First-principles data

formula & symmetry & system & theory & remark & result \\
\hline
niobium titanium telluride (NbTi2Te6) & No. 12 & - & rev-vdW-DF2 & - & density of states within about 0.2 eV of the Fermi level 0.628 states/eV per atom \\
calcium iridium oxide (Ca4IrO6) & No. 167 & In on the Ca site (8-fold site), on 1 of 16 sublattice sites & DFT-r2SCAN & - & net spin moment of the cell 3 μB; largest spin moment on one atom 0.445 μB \\
high-pressure clinoenstatite (MgSiO3) & No. 15 & Ge on the Si site, on 1 of 12 sublattice sites & DFT-r2SCAN & - & lattice constant a 9.408 Å; lattice constant b 8.833 Å; lattice constant c 5.007 Å; mean distance from the doped site to its 4 nearest neighbours 1.756 Å; change in volume per atom 0.693 % \\
Ga2InTe2Se & No. 8 & - & PET-MAD-S 1.6+D3(BJ) (machine-learned potential) & - & shear modulus (Hill average) 13.03 GPa; Young's modulus (Hill average) 33.13 GPa; Poisson's ratio (Hill average) 0.271 \\
Y2ScAu2 intermetallic & No. 127 & neutral vacancy on the Sc sublattice, calculated in a cell of 30 atoms & DFT-r2SCAN & - & density of states within about 0.4 eV of the Fermi level 1.019 states/eV per atom \\
copper gallium tin oxide (CuGaSn3O8) & No. 8 & neutral vacancy on the Sn sublattice (site 2 of 2), calculated in a cell of 26 atoms & OFR2 & - & density of states within about 0.4 eV of the Fermi level 0.352 states/eV per atom \\
Ti2VSi2Ge & Cmmm & (100) surface, 10.6 Å film & DFT-PBEsol & - & work function 4.08 eV \\
NiCu2Zn3 intermetallic & No. 164 & - & PET-OMat-S (machine-learned potential) & - & bulk modulus 123 GPa \\
TaMoS2Se2 & P2/m & sheet, 2 layers & r²SCAN+D3(BJ) & - & density of states within about 0.2 eV of the Fermi level 0.482 states/eV per atom \\
scandium palladium silicide (Sc2PdSi2) & No. 127 & - & TM & - & density of states within about 0.2 eV of the Fermi level 0.544 states/eV per atom \\
MnCo5 intermetallic & No. 123 & (110) surface, t_film = 10.3 Å & DFT-HSE06 & doubtful & density of states within about 0.2 eV of the Fermi level 0.283 states/eV per atom \\
half-Heusler PtTmSb & - & - & DFT-PBEsol & - & net moment 0.54 μB/atom \\
Pt6PdSn intermetallic & No. 123 & neutral vacancy on the Pd sublattice, 32-atom simulation cell, with respect to the elemental phases & DFT-HSE06 & doubtful: it includes the strain energy of another functional's geometry & defect formation energy 1.12 eV \\
tantalum niobium tungsten sulfide (TaNb2WS8) & No. 44 & - & r²SCAN+D3(BJ) & - & volume 19.1 Å³/atom \\
PtAu5 intermetallic & No. 65 & (010) surface, t_film = 11.9 Å & DFT-r2SCAN & - & surface energy 1.13 J/m2 \\
Pd5Se2 & C2/c & (001) surface, 13.6 Å film & DFT-r2SCAN & - & density of states within about 0.2 eV of the Fermi level 0.528 states/eV per atom \\
Hf2PtSi2 & P4/mbm & neutral Pt-on-Hf antisite, 40-atom cell & DFT-r2SCAN & doubtful: the result may have an error that comes from the set-up or the analysis & mean outward shift of the defect site's first shell of neighbours -0.007 Å \\
Ta2CuAl5 & P4/mmm & neutral Cu vacancy, 32-atom cell, from the pure elements & DFT-PBEsol & - & defect formation energy 1.68 eV \\
As2PTe3 & No. 8 & - & rVV10 & - & energy of formation 0.09 eV/atom \\
CsB3H3 & No. 225 & - & B1WC & - & calculated widest gap near the Fermi level 5.263 eV; calculated gap between filled and empty levels 5.263 eV \\
silver aluminum tin selenide (AgAlSnSe4) & No. 74 & Sb on the Se site (next to 1 Ag, 2 Al and 1 Sn), on 1 of 16 sublattice sites & WC & doubtful: it includes the strain energy of another functional's geometry & substitution energy 1.77 eV \\
SnPb4Se5S & C2/m & - & DFT-r2SCAN & - & mean distance from Sn to its 6 nearest neighbours 2.821 Å; mean distance from Pb to its 6 nearest neighbours 3.043 Å \\
ScV2 & I4/mmm & (110) surface, 9.0 Å film & DFT-r2SCAN & - & surface energy 2.08 J/m2 \\
HgCd4S4Se & No. 160 & - & Stillinger-Weber (force field) & - & bulk modulus 61 GPa \\